Computed values

CO2 (No. 60); mBEEF (remark: doubtful: it includes the strain energy of another functional's geometry); total-energy difference E − E_Pa-3 14.55 meV per atom